[r2SCAN] Cu3TiS4 (space group I-42m): density of states N(E) averaged over approximately EF ± 0.2 eV = 0.928 states/eV per atom
[LDA] Nb3Ta4 (space group P6/mmm), -1.2% biaxial strain in the (0001) plane: density of states N(E) averaged over approximately EF ± 0.2 eV = 0.914 states/eV per atom
[LDA] AlLa2Te (space group Cmcm): density of states N(E) averaged over approximately EF ± 0.2 eV = 0.873 states/eV per atom
[PBEsol+SOC] PdFeZr4 (space group P4/mmm): density of states N(E) averaged over approximately EF ± 0.2 eV = 1.073 states/eV per atom, maximum atom-resolved spin moment = 1.098 μ_B, largest single-atom μ_orb (magnitude) = 0.030 μ_B